Computed values

[r2SCAN with HSE06's shift] glassy silicon-tellurium-selenium (45 at.% Si, 19 at.% Te and 36 at.% Se) (remark: a learned potential made the glass; this method failed a lab check: Tauc gap, between like materials): calculated Tauc-plot optical bandgap = 1.82 eV
[r2SCAN with HSE06's shift] glassy Si₂₃.₉B₈.₅Al₂.₈O₆₄.₈ (remark: a learned potential made the glass): calculated Tauc-plot optical bandgap = 7.63 eV, refractive index (633 nm) = 1.474
[r2SCAN+rVV10] glassy Ga₁₄.₇Sn₁₃.₁Zn₁₁.₉O₆₀.₂ (remark: a learned potential made the glass): density (d) = 5.964 g/cm³, Young's modulus = 120 GPa, mean coordination of the cations = 4.98, mean bond length = 1.988 Å, formation energy E_f = -1.81 eV/atom
[r2SCAN+rVV10] amorphous Si54B38Zr8 oxide (remark: a learned potential made the glass): density (d) = 2.356 g/cm³, Young's modulus = 51.2 GPa, mean coordination of the cations = 3.71, mean bond length = 1.588 Å, formation energy E_f = -2.87 eV/atom
[DFT-r2SCAN] glassy In₂₈.₂Si₄.₆Ga₃.₉Hf₁.₉O₆₁.₃ (remark: a learned potential made the glass): static dielectric constant = 14.4
[r2SCAN with HSE06's shift] amorphous Zr62Nb24Hf14 oxide (remark: a learned potential made the glass): calculated Tauc-plot optical bandgap = 4.43 eV, refractive index (633 nm) = 2.202
[DFT-r2SCAN] glassy In₂₂.₈W₆.₃Ge₃.₉Si₂.₁O₆₅ (remark: a learned potential made the glass): static dielectric constant = 14.6
[r2SCAN+rVV10] glassy In₂₂.₆Si₇.₄W₅.₃O₆₄.₇ (remark: a learned potential made the glass): density (d) = 6.158 g/cm³, Young's modulus = 90.7 GPa, mean coordination of the cations = 5.27, mean bond length = 2.028 Å, formation energy E_f = -2.15 eV/atom
[DFT-r2SCAN] glassy germanium-antimony-tellurium (19 at.% Ge, 21 at.% Sb and 60 at.% Te) (remark: a learned potential made the glass): static dielectric constant = 36.0
[r2SCAN with HSE06's shift] amorphous Sb23Ge15S62 (remark: a learned potential made the glass; this method failed a lab check: Tauc gap, between like materials): calculated Tauc-plot optical bandgap = 2.09 eV
[r2SCAN+rVV10] amorphous In33Zn33Ga20Si14 oxide (remark: a learned potential made the glass): density (d) = 5.496 g/cm³, Young's modulus = 99.1 GPa, mean coordination of the cations = 4.71, mean bond length = 1.991 Å, formation energy E_f = -1.97 eV/atom
[r2SCAN with HSE06's shift] glassy arsenic-antimony-tellurium (9 at.% As, 60 at.% Sb and 31 at.% Te) (remark: a learned potential made the glass): refractive index (1550 nm) = 5.829